Computed values

T′-neodymium cuprate by r²SCAN -> compression modulus 150 GPa
LuNi7O8 (I4/mmm) by r2SCAN+U -> compression modulus 196 GPa
TiCrIr2 (I4/mmm) by GGA-PBEsol -> compression modulus 259 GPa
Tl3In2O5(OH)5 (Pmn21) by r2SCAN+rVV10 -> compression modulus 122 GPa